Calculated properties

At the DFT (PBEsol) level, a neutral missing platinum atom in a sheet of manganese platinum oxide MnPt₃O₈ (simulation box of 36 atoms) (remark: not the ground state) shows a total magnetization of the cell of 7 Bohr magnetons and a max. atomic spin moment ms of 2.578 Bohr magnetons.
At the WC level, Ga substituting for Si (next to 3 Co and 6 Nb) in Nb3Co3GeSi2 (space group P-6) (25% Ga) shows a total magnetization of the cell of 2.3 Bohr magnetons and a max. atomic spin moment ms of 0.373 Bohr magnetons.